an O vacancy near the interface of amorphous HfO2 on monolayer WS2 (6.1 Å into the amorphous HfO2 from interface 1, at a site bonded to 3 Hf) was studied in HSE06+D3(BJ) (remark: one site in one model; one charge is only metastable; this method missed its lab check), where its energy separation from the monolayer WS2 VBM up to the (+1/0) transition level equals 2.73 eV, its transition level below conduction band of monolayer WS2 (+1/0) equals -0.66 eV, its thermodynamic charge-state transition energy (+1/0) measured from the valence band top of amorphous HfO2 equals 4.03 eV and its trap depth below the conduction band of amorphous HfO2, +1/0 transition equals 1.52 eV.
the gas-phase dissociative electron attachment e⁻ + SnCl(NMe2) → SnCl + NMe2⁻ was studied in PBE0-D3(BJ)//ωB97X-D3(BJ) (remark: not checked against measurements), where its minimum energy thermochemically required for the reaction at 0 K equals 2.27 eV.
Within optB88-vdW//rev-vdW-DF2, the reaction IrO(Cp)* → IrO* + (Cp)* on Ir(211) (remark: this method puts whole depositions too far uphill) is found to have a reaction energy for separately adsorbed reactants and products of -1.01 eV.
Within ωB97X-D3(BJ), the gas-phase addition MoO2I2 + BH3 → MoH(O)(BH2O)I2 is found to have a Hirshfeld charge of the molybdenum atom in the product of 0.72 e and a Hirshfeld charge of the boron atom in the product of 0.23 e.
Within RPBE, C2H2/Mo(110), clean surface (non-dissociative adsorption, θ = 0.89 nm⁻²) is found to have a min. d(C–Mo), adsorbate C to surface Mo of 2.17 Å.
Within transition-state theory on optB88-vdW//r2SCAN+rVV10, bis(ethylcyclopentadienyl)ruthenium adsorbed on a full inhibitor layer of dichlorodimethylsilane (bound by SiMe2Cl2 + H* → SiC2H6Cl* + HCl; 2.8 per nm²) on a-SiO2 slab with 4.1 surface OH per nm² (in-plane cell area 1.45 nm², pressure of the gas 10 Pa) (remark: not checked against measurements; one patch of a glass that a learned potential made; the slab has a lower form; with estimated vibrations) is found to have a base-10 logarithm of the equilibrium fractional coverage of the intact adsorbate at 250 °C, without reactions of -7.1.
The reaction N-H* + TiCl4 → N-TiCl3* + HCl at a full inhibitor layer of acetic acid (bound by AcOH + NH2* → C2H3O2* + NH3; 4.3 per nm²) on non-crystalline Si3N4 with 4.3 surface NH2 and 4.3 surface NH per square nanometer (surface cell area 1.16 nm²) was studied in HSE06-D3(BJ)//r2SCAN+rVV10 (remark: not checked against measurements; its edge-sharing tetrahedra may be unusually reactive; one patch of a glass that a learned potential made; the slab has a lower form), where its transition-state energy referenced to the reactants at infinite separation equals 0.22 eV, its transition-state energy relative to the adsorbed state equals 1.37 eV, its ΔE_rxn (separated reactants → adsorbed products) equals -0.22 eV and its overall reaction energy, separated reactants to separated products equals -0.13 eV.
gaseous Ir(allyl)(CO)2⁺ (doublet, cation of: (allyl)dicarbonyliridium) was studied in ωB97X-D3(BJ), where its shortest centre–ligand Ir–C bond distance equals 1.972 Å, its longest Ir–C distance from the central atom to a ligand equals 2.192 Å, its θ(C–Ir–C) equals 98 deg and its C-Ir-allyl angle equals 131 degrees.
An O atom (bonded to 2 Ga and 1 Zn; 3.63 Å from the defect) at an O vacancy holding one H (charge +1; as H on metal; the missing O was bonded to 1 In and 2 Zn; nearest metals Zn at 2.0 Å, In at 2.1 Å, Zn at 2.3 Å, Ga at 2.8 Å and Ga at 3.0 Å) in amorphous-phase InGaZnO4 was studied in DFT-r2SCAN (remark: such values missed their lab check; a learned potential made the glass), where its ¹⁷O quadrupolar coupling constant C_Q equals 6.18 MHz and its ηQ equals 0.36.
Cl at the asymmetric grain boundary (Σ75, 52.2°, (3 -4 0)/(2 -11 10)) in face-centered cubic Cu (lowest-energy configuration from the search, coverage 4.17 nm⁻²) was studied in RPBE (remark: not checked against measurements; the solute changed the boundary's structure), where its mean segregation energy per solute atom from the most favorable site in bulk Cu, negative if bound equals -1.75 eV.
Within RPBE, Ru (ruthenium metal) (space group No. 194) (shear plane (0001), shear direction [1-100], constant isotropic confining pressure 4 GPa, all other stresses relaxed, stress and strain zeroed after pressurization) is found to have a true shear stress at a shear strain of 1.4% of 2.60 GPa, a true shear stress at a shear strain of 3.5% of 6.41 GPa, a true shear stress at a shear strain of 7% of 12.1 GPa, a true shear stress at a shear strain of 10.5% of 15.7 GPa, a true shear stress at a shear strain of 12.2% of 16.6 GPa and a true shear stress at a shear strain of 14% of 16.2 GPa.
Within HSE06 on r2SCAN+rVV10 geometries, a slab model of the orthorhombic Pca21 Hf0.5Zr0.5O2 (101) surface (free-standing, 5 cation layers) (bare faces, alternately stacked Hf and Zr planes, polar direction parallel to c) (remark: not checked against measurements; it may have no barrier to the lower form; only metastable) is found to have a vacuum level difference between the polar faces (positive minus negative) of -1.08 eV.
Within DFT-HSE06, amorphous indium gallium zinc oxide (In:Ga:Zn = 5:1:6 in atomic ratio) with interstitial hydrogen (162-atom supercell, sample 5, EF at the CBM, referenced to ½H2) (remark: a learned potential made the glass; not checked against measurements) is found to have a defect formation energy at the lowest-energy site, q = +1 of -1.10 eV and an energy of formation at the most favourable site (charge -1, only the hydride included at -1) of 0.58 eV.
Within DFT-HSE06, a molybdenum substitutional on silicon (Mo_Si) in 4H-silicon carbide (at a cubic (k) Si lattice site, total spin moment 2 μB in the 0 charge state and 3 μB in the -1 charge state) (remark: the spin is unsure) is found to have a mass-weighted lattice relaxation ΔQ between the 0 and -1 charge states of 0.62 amu^½ Å and a maximum ionic displacement between the 0 and -1 charge states of 0.04 Å.
Within ωB97M(2)//PBE0-D3(BJ), the gas-phase reaction MoO2Cl2(OMe2) → MoO2Cl2 + Me2O (remark: this method missed its lab check) is found to have a bond-breaking enthalpy at 298 K of 49.5 kJ/mol.
Within HSE06 ΔSCF on r2SCAN+rVV10 geometries, a surface Hf atom (bonded to 6 O, and to O of the adsorbate; 1.5 Å below the adsorbate-free surface's top heavy atom; one of 2 alike) beside intact adsorbed acetylacetone (enol) on surface-hydroxylated m-HfO2(-111) (2.3 OH_t and 2.3 OH_br per nm²) (surface coverage 0.76 nm⁻²) (remark: its lab check passed, but had no case like this; its calibration, in a metal, may not carry over; at best metastable, as a reacted form is lower; a bond of the surface opens; less sure for a transition metal in a compound) is found to have a Hf 4f7/2 BE (vs. E_vac of the adsorbate-free surface, one-point calibration to experiment) of 21.35 eV.
Within PBE0-D3(BJ), gaseous [WBr5]2 (remark: a ground state's spin is unsure) is found to have an energy of the broken-symmetry singlet relative to the triplet of 1.1 kJ/mol.
(0001) cleavage of MoS2 (molybdenum disulphide) (space group No. 194) (2H phase, cleaved between atomic planes 3.10 Å apart, both surfaces S-terminated) was studied in r2SCAN+rVV10 (remark: not checked against measurements), where its ideal work of separation to form two surfaces relaxed with (1×1) periodicity equals 0.396 J m⁻², its unrelaxed work of separation (both surfaces combined) equals 0.396 J m⁻², its peak tensile stress in unrelaxed cleavage equals 1.85 GPa and its opening displacement at peak traction equals 0.64 Å.
The antiphase boundary on (110) in InSb (space group F-43m) (after sliding sideways from the ideal structure, under 2% tensile biaxial strain in the plane, repeated every 30 Å) was studied in HSE06 on r2SCAN geometries (remark: not checked against measurements; the cell has little or no gap; a shift away from the gap comes only from the repetition), where its calculated decrease in band gap equals 0.046 eV, its valence-band offset relative to the perfect crystal (positive when the edge is higher) equals 0.223 eV and its conduction band minimum relative to that of the pristine bulk equals 0.177 eV.
Within r2SCAN+rVV10, wz-Al0.67Sc0.33N with a cation-site In concentration of 4.17% (cell relaxed to zero stress, single Al30Sc16In2N48 SQS, all units switched together via the layered hexagonal phase) is found to have a volume per cation at the transition state of 22.35 Å^3, a c/a ratio at the transition state of 1.288 and a calculated energy gap (at the transition state) of 2.08 eV.
An antimony substitutional on zinc (Sb_Zn) in zincite (zinc(II) oxide) (charge state +3, free-carrier scattering neglected, defect concentration 1 × 10²⁰ cm⁻³, directionally averaged) was studied in r2SCAN + T-matrix and Boltzmann transport (remark: this method missed its lab check on dopants that give free carriers; the defect's scattering is probably a little low; the change in the bonds probably reaches beyond the atoms calculated), where its κL (300 K, boundary MFP 20 nm) equals 7.74 W m⁻¹ K⁻¹, its κL (300 K, boundary MFP 100 nm) equals 12.4 W m⁻¹ K⁻¹ and its κL (300 K, boundary MFP 1000 nm) equals 17.6 W m⁻¹ K⁻¹.
Within PBEsol + Boltzmann transport with a constant mean free path, Ni2NbAl (space group Fm-3m) (r2SCAN structure) (remark: not checked against measurements; the lattice has imaginary phonons at 295 K in one or more functionals) is found to have a transverse orbital magnetoresistance ratio averaged over three axes for field times mean free path of 100 T nm of 0.67 %, a transverse orbital magnetoresistance ratio averaged over three axes for field times mean free path of 1000 T nm of 37 %, a longitudinal orbital MR ratio [ρ(B) − ρ(0)]/ρ(0) at Bℓ = 100 T nm, three-axis mean of 0.30 % and a longitudinal orbital MR ratio [ρ(B) − ρ(0)]/ρ(0) at Bℓ = 1000 T nm, three-axis mean of 6.0 %.
Within rev-vdW-DF2, an adlayer of cod on Al-terminated θ-CuAl2(001) (1.83 nm² cell, cod: 1,5-cyclooctadiene) is found to have a work function at an adsorbate density of 2.2 nm⁻² of 4.24 eV, a Bader net charge per adsorbed species (mean) at 2.2/nm² of -1.30 e, a work function at an adsorbate density of 2.7 nm⁻² of 4.33 eV, a Bader net charge per adsorbed species (mean) at 2.7/nm² of -1.28 e, a work function at an adsorbate density of 3.3 nm⁻² of 4.30 eV and a Bader net charge per adsorbed species (mean) at 3.3/nm² of -1.26 e.
O on N's site next to O on N's site in wurtzite AlN (space group P63mc) (charge -2, atom: Al with 1 O at 1.72 Å, 2 N at 1.90 to 1.91 Å and 1 Al at 2.53 Å, 1.7 Å from the defect) was studied in r2SCAN ΔSCF (remark: such values missed their lab check, which had only other elements), where its EB(Al 2p) − EB(Al 2p, perfect crystal) equals -2.38 eV, its initial-state contribution to the Al 2p core-level shift relative to the perfect crystal equals -1.98 eV and its final-state term of the Al 2p CLS (referenced to the defect-free bulk) equals -0.40 eV.
rutile TiO2 with 1 Ce for Ti in 8 formula units (stress-free, space group P1, the ideal rutile cell's axes a ≤ b, single domain at 0 K and fixed strain) was studied in DFT (LDA) (remark: the same calculation in r2SCAN+rVV10 missed its lab check; functionals disagree on how polar it is; the cell is polar, so this may be a frozen ferroelectric's response; undoped rutile TiO2 comes out much too soft), where its differential permittivity along c averaged over fields from −1 to +1 MV/cm equals 168, its field-induced polarization at 1 MV/cm along c (stiffer field polarity) equals 13.38 μC/cm2, its Wst at 1 MV/cm (along c, stiffer sense) equals 6.21 J/cm³, its polarization change ΔP from 0 to 1 MV/cm along the softer of the ±c directions equals 16.26 μC/cm2 and its ESD at 1 MV/cm (along c, softer polarity) equals 6.33 J/cm³.
wz-GaN with a cation-site Gd concentration of 16.7% (biaxially strained (+3%) (0001) film, single Ga40Gd8N48 SQS, coherent polarization reversal through the layered hexagonal phase) was studied in DFT-r2SCAN (remark: the same calculation in r2SCAN+rVV10 missed its lab check; real films switch at far lower fields), where its ideal coercive field from the steepest point of the switching energy profile, forward equals 29.3 MV/cm and its backward intrinsic coercive field (maximum-slope estimate from the switching path) equals 29.4 MV/cm.
Within DFT-r2SCAN, the 10 O atoms (those within 4 Å of the defect) at interstitial H (charge -1; as H on metal; nearest metals In at 1.9 Å, In at 2.0 Å, In at 2.7 Å, Zn at 2.9 Å and In at 3.2 Å) in amorphous In-Ga-Zn oxide (In:Ga:Zn = 3:1:1) (remark: not checked against measurements; a learned potential made the glass; usually not the lowest form at this charge; includes a lasting rearrangement of the glass; without the cell's charged background, about 0.2 eV higher per unit of positive charge) is found to have a mean initial-state ΔEB(O 1s) relative to the same atoms with no defect of -0.18 eV.
gaseous RuCpEt(CO) (name: carbonyl(cyclopentadienyl)(ethyl)ruthenium) was studied in ωB97M-V without VV10//ωB97X-D3(BJ) (remark: not checked against measurements), where its mean static electronic polarisability equals 18.6 Å^3.
Within DFT-r2SCAN, In substituting for Ga at an a-type threading edge dislocation (TED) in GaN (gallium(III) nitride) (space group No. 186) (Burgers vector 1/3⟨11-20⟩, line along [0001], glide plane (1-100), core structure: 5/7 ring, one defect per 10.4 Å of line) (remark: this method missed its lab check in Si) is found to have an Eb to the dislocation (q = 0, Eb > 0 attractive) of 0.97 eV.
heavily doped Ge (Fd-3m) with Sn substituting for 0.781% of the host atoms (3.4×10²⁰ cm⁻³) (periodic neutral impurities, r2SCAN lattice of the undoped host, spin-orbit coupling neglected, conduction band minimum taken at the L point) was studied in TASK on r2SCAN geometries (remark: not checked against measurements), where its ΔEV on doping (host-core aligned) equals 0.012 eV, its unfolded weight at the valence band edge Ev equals 99 %, its tin character of the valence band edge equals 1.3 %, its doping-induced conduction band edge shift (aligned at the host cores) equals 0.007 eV, its unfolded weight at the conduction band edge Ec equals 99 % and its CBM weight on Sn equals 0.5 %.
The mixed edge-screw dislocation with b = 1/2⟨111⟩ and its line at 71° to the Burgers vector in W (tungsten) (space group No. 229) (dislocation with b = 1/2⟨111⟩ lying along ⟨111⟩ in the (110) slip plane, periodic dipole model, 22 Å between cores) was studied in r2SCAN on PBEsol geometries (remark: not checked against measurements), where its dislocation line energy (core + elastic) equals 2.171 eV/Å.
Within B2GP-PLYP-D3(BJ)//ωB97X-D3(BJ), the gas-phase ion-pair formation e⁻ + Mo(MeCp)(CO)2(NO) → Mo(MeCp)(CO)(NO)⁻ + CO⁺ + e⁻ (remark: not checked against measurements; spin-contaminated) is found to have a minimum energy thermochemically required for the reaction at 0 K of 15.35 eV.